An O atom (bonded to 1 In and 2 Ga; to 2 In and 2 Ga without the defect; 2.34 Å from the defect) at an O vacancy holding two H (charge +2; as one H on metal and a hydroxyl; the missing O was bonded to 1 In and 2 Ga; nearest metals Ga at 1.6 Å, In at 2.1 Å, Ga at 2.7 Å, Ga at 3.0 Å and In at 3.2 Å) in amorphous oxide of In and Ga in the atomic ratio 1:1 was studied in r2SCAN meta-GGA (remark: such values missed their lab check; a learned potential made the glass), where its ¹⁷O NMR quadrupolar coupling parameter C_Q equals 3.99 MHz and its asymmetry parameter η of the electric field gradient tensor equals 0.85.

An O atom (bonded to 1 In and 2 Ga; 2.47 Å from the defect) at interstitial H (charge -1; as H on metal; nearest metals In at 1.9 Å, In at 1.9 Å, Ga at 2.7 Å, Ga at 2.8 Å and Ga at 3.3 Å) in amorphous oxide of In and Ga in the atomic ratio 1:2 was studied in r2SCAN meta-GGA (remark: such values missed their lab check; a learned potential made the glass; usually not the lowest form at this charge), where its ¹⁷O NMR quadrupolar coupling parameter C_Q equals 5.52 MHz and its asymmetry parameter η of the electric field gradient tensor equals 0.61.